Simulation summary

Calculations on the (202̄1) facet of hexagonal V-Pd compound VPd₃ (No. 194) with r2SCAN meta-GGA yield a WF of 4.6 eV.